First-principles data

[hybrid DFT (HSE06)] CuZnIn (F-43m, cubic): volume = 18.5 A^3/atom
[MACE-MPA-0 (machine-learned potential)] Cs2RuCl6 (Fm-3m): enthalpy of formation = -1.40 eV/atom
[DFT-PBEsol] sodium metagallate (R-3m, rhombohedral), +3% biaxial strain parallel to (0001), zero out-of-plane strain: static k value = 13.3
[hybrid DFT (HSE06)] chalcopyrite CuBSe2 (I-42d, tetragonal): computed energy gap = 2.41 eV
[PET-MAD-S 1.6 (machine-learned potential)] K3BrCl2F6 (C2/m): volume = 22.0 A^3/atom
[AM05] Na2TlPSe4 (I-42m, tetragonal): lowest Γ-point phonon frequency excluding acoustic modes (imaginary reported as negative) = -38.43 1/cm
[hybrid DFT (HSE06)] BaSrMgWO6 (F-43m, cubic), P = 7.5 GPa: volume = 12.3 A^3/atom
[DFT-PBEsol] ordered Ga0.4Al0.6N (Imm2, orthorhombic), P = 10 GPa: volume = 10.3 A^3/atom
[DFT (r2SCAN)] fluorite ceric oxide, -1.5% (110) biaxial strain: mass density = 7.218 g cm⁻³, mean nearest-neighbour (NN) spacing = 2.322 Å, shortest O nearest-neighbour distance = 2.322 Å, distance from oxygen to the furthest atom in its first coordination sphere = 2.365 Å, lattice strain perpendicular to the (110) planes = 1.549 % [measured: unstrained CeO2 (Fm-3m): density = 7132 kg/m³, or 7.132 g/cm³ (296 K)]
[DFT (r2SCAN)] AuSbAs2 (I-42d, tetragonal): mass density = 7.179 g cm⁻³, mean nearest-neighbour (NN) spacing = 2.564 Å, cell length a = 6.014 Å, c = 11.99 Å, average nearest-neighbor distance at the 4-coordinate Au site = 2.525 Å
[hybrid DFT (HSE06)] BaMg4Sn2Si (P4/mmm, tetragonal): enthalpy of formation = -0.38 eV/atom
[hybrid DFT (HSE06)] ordered Ba2Zn0.5Cd0.5 (Cmmm, orthorhombic), -4.5% (001) biaxial strain: lowest Γ-point phonon frequency excluding acoustic modes (imaginary reported as negative) = 15.15 1/cm